Calculated properties

[r²SCAN] TiSi in Pnma, Al on Si's site: ΔV_rel, 192-site supercell = 4.0 Å³, shortest defect–Si distance = 2.42 Å, Bader charge on the Al point-defect atom = 0.29 e
[rev-vdW-DF2] the reaction Ti(NH2)Cl3* → Ti(NH2)Cl2* + Cl* on N/Ti-terminated TiN(100): d_TS(Ti-Cl), breaking bond = 3.82 Å, magnitude of the imaginary vibrational wavenumber at the saddle point, slab kept rigid = 54 cm-1, Q_ads^TS (Bader, net) = -0.89 e, ZPE correction to the forward barrier = -0.03 eV
[r2SCAN+rVV10] Mo/o-Hf₀.₅Zr₀.₅O₂/Mo stack in short circuit ((001)-oriented Pca2_1 film, (110)-oriented metal), 8 cation planes thick, ordered alloy, bcc Mo strained to fit the film, abrupt single-domain model, polarization counted from cubic fluorite, with 1/2 O added and 1/2 H added for each outermost cation at its top interface, polarized toward the top interface, planes counted from the interface that the polarization points away from (remark: not checked against measurements): layer-resolved density of states at E_F for cation layer 7 = 0.0053 per eV per cation, layer-resolved density of states at E_F for cation layer 8 = 0.072 per eV per cation
[r2SCAN-D4//ωB97X-D3(BJ)] reaction HfF₄(AsH₃)(g) + e⁻ → HfF₄⁺(g) + AsH₃(g) + 2e⁻ (remark: not checked against measurements): E_th (thermochemical, 0 K) = 14.02 eV
[RPBE//rev-vdW-DF2] surface reaction HCOOH_ads → COOH_ads + H_ads on Mo(110) with 8.9 × 10¹⁴ cm⁻² of preadsorbed Cl, 1.12 nm² of surface per periodic cell (remark: the layer rearranges into a higher form than its reference, and a lower one may exist): E_a from the adsorbed reactant = 2.22 eV, transition-state energy relative to the separately adsorbed products = 0.88 eV, apparent activation energy relative to the gas-phase reactant = 2.31 eV
[r2SCAN with half a core hole] a-InGaZnO₄, O atom (neighbours Ga at 1.85 Å (which has 4 O), Zn at 2.10 Å (4 O), Zn at 2.14 Å (5 O), In at 2.22 Å (4 O); 2.32 Å from the defect) at an O vacancy (charge 0; the missing O was bonded to 2 In, 1 Ga and 1 Zn; nearest metals In at 2.0 Å, In at 2.1 Å, Ga at 2.4 Å, Zn at 2.4 Å and In at 3.2 Å), 1 eV broadening applied, energy calibrant: measured ZnO peak (remark: not checked against measurements; a learned potential made the glass): X-ray absorption cross-section σ at O K-edge peak 1 of 3 = 1.75 Mb, σ_peak (O K-edge, 2nd of 3 peaks) = 0.64 Mb, O K-edge absorption cross section at the 3rd of 3 peaks = 0.62 Mb
[transition-state theory on optB88-vdW//r2SCAN+rVV10] pristine W(110), HfCl4 adsorbed on a full inhibitor layer of pentanenitrile (bound by BuCN → C5H8N* + ½ H2; 2.7 per nm²), cell footprint 1.48 nm² (remark: not checked against measurements; it binds more strongly between the inhibitors; rates may be too high at low temperature; with estimated vibrations): Arrhenius activation energy for molecular desorption (250 °C) = 0.51 eV, log10 of the molecular desorption rate constant in s⁻¹ at 150 °C = 10.4, log10 of the molecular desorption rate constant in s⁻¹ at 250 °C = 11.5, log10 of the molecular desorption rate constant in s⁻¹ at 350 °C = 12.3
[LAK on r2SCAN geometries] a-InGaZnO (In:Ga:Zn = 5:1:6), In atom (neighbours O at 2.08, 2.11, 2.12, 2.13 and 2.19 Å; nearest metal Ga at 3.07 Å; 4.79 Å from the defect) at an O vacancy (charge +1; the missing O was bonded to 2 In and 1 Ga; nearest metals Ga at 1.6 Å, In at 2.0 Å, Zn at 3.2 Å, Zn at 3.3 Å and In at 3.3 Å) (remark: not checked against measurements; a learned potential made the glass; the isotropic part lacks core polarization; this form is never the stable one in HSE06): Fermi contact term for ¹¹⁵In = 23.6 MHz, A_min(¹¹⁵In) (hyperfine principal value of smallest magnitude) = 21.0 MHz, ¹¹⁵In A-tensor principal value (middle by absolute value) = 21.5 MHz, A_max(¹¹⁵In) (hyperfine principal value of largest magnitude) = 28.3 MHz
[r2SCAN+rVV10] polar orthorhombic (Pca21) ZrO₂ with Si on 6.25% of the cation sites, at zero stress, single quasirandom Zr₃₀Si₂O₆₄ supercell without domain walls, tensor axes: 1 long axis, 3 along P (P = 0 in fluorite): clamped-ion piezoelectric constant e33 = 0.53 C m⁻², e33^int = -2.16 C m⁻², clamped-ion elastic constant C33 = 444 GPa
[rev-vdW-DF2//r2SCAN+rVV10] clean Si₀.₅Ge₀.₅(001)-(2×1) with a_in-plane = a_Si (ε = −2.0%), reaction As (adatom) + Si (top layer) → As (top layer) + Si (adatom) (an adatom's exchange into the top layer), cell cross-section 2.36 nm² parallel to the surface (remark: not checked against measurements; one random arrangement of the alloy): reaction energy (ΔE_rxn) = 0.09 eV, ΔE to the best-site product found = -0.19 eV
[r²SCAN] Co-site Cl at the Σ11 symmetric tilt grain boundary with (113) boundary plane and [1-10] tilt axis in fluorite CoSi₂, substitutional at a Co site 3.6 Å from the GB plane, one solute per 0.94 nm² (remark: not checked against measurements): segregation energy E_seg (zero: solute substituting in bulk CoSi₂, negative: bound) = 0.48 eV
[r2SCAN+rVV10] 4-atom Ir cluster on the bare ZrN(100) surface, unreacted with the surface (remark: this method missed its lab check): energy of the heaped or upright form less the flat-lying form = -1.10 eV
[rev-vdW-DF2] one As solute atom at a top-plane substitutional site of the Rh(211) stepped surface: height h of As above the top atoms of the bare surface = -0.04 Å, As off-centering distance = 0.04 Å, distance from the arsenic atom to its nearest rhodium neighbor = 2.58 Å, Bader effective charge of As = 0.07 e, maximum relaxation distance of any host atom = 0.04 Å
[a collision-limit estimate on ωB97M-V//PBE0-D3(BJ)] gas-phase reaction HfCp(OtBu)3 → HfCp(OtBu)2 + OtBu (remark: not checked against measurements): log10 of an upper bound on the high-pressure rate constant in s⁻¹ at 200 °C = -32.5, log10 of an upper bound on the high-pressure rate constant in s⁻¹ at 300 °C = -23.3, log10 of an upper bound on the high-pressure rate constant in s⁻¹ at 400 °C = -16.8
[r2SCAN+rVV10] amorphous SiO₂ surface with an OH density of 4.1 nm⁻², reaction O-H* + MoO2Cl2 → O-MoO2Cl* + HCl at a full inhibitor layer of pinacolborane (bound by HBpin + H* → BC6H12O2* + H2; 2.8 per nm²), cell footprint 1.45 nm² (remark: one patch of a glass that a learned potential made; the reference layer relaxed to a lower form; the slab has a lower form): H–Cl distance between the reacting atoms in the transition state = 1.38 Å, Mo–O distance between the reacting atoms in the transition state = 2.02 Å, O–H distance between the reacting atoms in the transition state = 1.45 Å, Mo–Cl distance between the reacting atoms in the transition state = 2.63 Å
[r²SCAN] a-InGaZnO (In:Ga:Zn = 1:4:1), Ga atom (bonded to 4 O; 3.07 Å from the defect) at an O vacancy (charge +2; the missing O was bonded to 1 In and 2 Ga; nearest metals Ga at 2.6 Å, In at 2.7 Å, Ga at 3.1 Å, Ga at 3.3 Å and Zn at 3.4 Å) (remark: such values missed their lab check; a learned potential made the glass; includes a lasting rearrangement of the glass): quadrupole interaction constant C_Q of the ⁷¹Ga nucleus = 11.9 MHz, electric field gradient asymmetry parameter = 0.80
[RPBE//rev-vdW-DF2] CH3C(C)CH adsorbed on Si-terminated TaSi2(10-12) (remark: the same calculation in rev-vdW-DF2 missed its lab check): energy of formation from CH₄(g) and H₂(g) = 4.36 eV
[PBE0-D3(BJ)//ωB97X-D3(BJ)] gas-phase reaction Ru(tmm)(CO)2 + Si(CH3)(OSiH3)3 → Ru(Si(OSiH3)3)(CH3)(tmm)(CO)2, second reactant: a molecular model of a methyl; surface modeled: a low-k organosilicate; tmm: trimethylenemethane (remark: not checked against measurements): enthalpy of activation at 298 K (singlet pathway, from separated reactants) = 25.7 kJ/mol
[LAK on r2SCAN geometries] amorphous indium-gallium oxide (1:5 In:Ga), O atom (bonded to 1 In and 2 Ga; 3.02 Å from the defect) at an O vacancy holding one H (charge -1; as H on metal; the missing O was bonded to 3 Ga; nearest metals Ga at 1.9 Å, Ga at 2.0 Å, Ga at 2.6 Å, Ga at 3.2 Å and Ga at 3.4 Å) (remark: such values missed their lab check; a learned potential made the glass; metals trap two of the electrons, and in HSE06 such forms are almost never as stable as charge +1): ¹⁷O quadrupolar coupling constant C_Q = 5.07 MHz
[rev-vdW-DF2 on r2SCAN+rVV10 geometries] Si₄O₅N₂ (amorphous), one N2 molecule, most favorable site in one cell, center to nearest glass atom 2.75 Å before insertion, shortest contact after insertion 2.72 Å for N–O (remark: not checked against measurements; a learned potential made the glass): E_sol (vs. free gas, < 0 if bound) = -0.04 eV
[r²SCAN] H at the Σ5 (001) twist boundary in face-centred cubic Cu, preferred segregation site, areal solute density 1/0.64 nm⁻²: closest H-Cu separation at the solute atom = 1.71 Å, QTAIM charge of the H solute = -0.26 e, Voronoi volume of the H solute = 7.5 Å³
[ωB97M-V//ωB97X-D3(BJ)] gas-phase fragmentation reaction [RuH(PF₃)₄]⁺ → [PF₃]⁺ + RuH(PF₃)₃ (remark: not checked against measurements): D(0 K) = 5.91 eV
[GGA-PBEsol] Σ19 (331) symmetric tilt boundary about [1-10] in RuAl with the CsCl structure (remark: not checked against measurements): γ_GB = 1.682 J/m2
[PBEsol (partly with r2SCAN force constants) + T-matrix and Boltzmann transport] cubic InP in F-43m, Mn substituting for In (Mn_In), charge state -1, 5 unpaired electrons, free-carrier scattering neglected (remark: the same calculation in r2SCAN missed its lab check on dopants that give free carriers; the defect's scattering is probably a little low; leaves out scattering by the defect's spin or reorientation; the change in the bonds probably reaches beyond the atoms calculated): κ_lat(300 K) at a defect concentration of 1×10¹⁷ cm⁻³ = 51.1 W/mK, lattice thermal conductivity at 300 K for a defect concentration of 1 × 10¹⁸ cm⁻³ = 50.5 W/mK, lattice thermal conductivity at 300 K for a defect concentration of 1 × 10¹⁹ cm⁻³ = 45.9 W/mK, phonon thermal conductivity at 300 K and a defect density of 1 × 10²⁰ cm⁻³ = 28.8 W/mK, κ_lat(300 K) at a defect concentration of 1×10²¹ cm⁻³ = 12.7 W/mK